Computed values

Formula & Case & Theory & Remark & Result \\
\hline
a-Si$_3$N$_4$ surface bearing 4.3 NH$_2$ groups and 4.3 NH groups per nm² & reaction EtOH → OEt* + H* (by O-H scission, opening one of the surface's Si-N bonds; EtOH = ethanol), simulation cell cross-section 1.16 nm² & r²SCAN+rVV10 & one patch of a glass that a learned potential made; the slab has a lower form & Bader charge on the reacting Si atom in the transition state 3.15 e; Bader charge on the reacting N atom in the transition state -1.71 e; Bader charge on the reacting O atom in the transition state -1.24 e; Bader charge on the reacting H atom in the transition state 0.47 e \\
(101)-oriented SiO$_2$ in the alpha-cristobalite phase with 4.9 surface F atoms per nm² & etch step (*O)2SiF2 + CF2(g) → (*O)SiF2-CF2-*O (CF2 inserting into the Si-O back bond; once the site has reacted with 1 HF), supercell cross-section 1.63 nm² & r²SCAN+rVV10 & charges from the smooth valence density & Bader charge on the reacting Si in the TS 3.23 e; Bader charge on the reacting O in the TS -1.38 e; Bader charge on the reacting C in the TS 1.15 e \\